When V_O defect in the interface region of a-Hf0.5Zr0.5O2 on a-SiO2 (0.3 Å into the amorphous Hf0.5Zr0.5O2 from interface 1, total charge 0, reaction: the O vacancy + H2 → 2 H on its cations) is calculated with DFT (r2SCAN) (remark: one path at one site in one model; the H2 is bound to the site; not checked against measurements), the apparent reaction barrier measured from the isolated neutral site and gaseous H2 is 0.53 eV and the EFS relative to neutral site + H2(g) is -0.72 eV.
We ran HISS on oxygen vacancy near the HfO2/Si(001) interface (2.7 Å into the amorphous HfO2 from interface 1, the upper (001) face of Si against HfO2, total charge 0, reaction: the O vacancy + H2 → 2 H on its cations) (remark: one path at one site in one model; the H2 is bound to the site; a doubtful saddle; no saddle lies above both ends; not checked against measurements) and found that its apparent reaction barrier measured from the isolated neutral site and gaseous H2 is 0.65 eV.
We ran r2SCAN+rVV10 on a regular Si-O bond near the interface of HfO2/nitrided SiO2 on Si(001) (1.4 Å into the amorphous SiO2 from interface 2, the first interface of SiO2 with HfO2, total charge 0, reaction: Si-O + H2 → Si-H + H-O) (remark: one path at one site in one model; an end point may not be fully relaxed; not checked against measurements) and found that its apparent reaction barrier measured from the isolated neutral site and gaseous H2 is 2.14 eV and its EFS relative to neutral site + H2(g) is 1.62 eV.